Calculated properties

* amorphous SiO$_{2}$ surface carrying 4.1 × 10¹⁴ OH/cm², loss peak (mostly the O-H stretch of hydrogen-bonded OH bonded to Si; the higher in wavenumber of 2 such) in the infrared difference spectrum (after less before, reacting groups only, field normal to the surface, 20 cm-1 line width) of the step O-H* + O-Hf(OH)3* → (O)2Hf(OH)2* + H2O (earlier: HfCl4 binds at O-H and loses Cl as HCl, then H2O replaces the grafted group's Cl with OH, releasing HCl (three times)), computational cell 1.5 nm² in area: r2SCAN+rVV10 (remark: such values missed their lab check in r2SCAN+rVV10; one small patch, and a learned potential made the glass; the product may have lower forms) harmonic wavenumber 3551 cm-1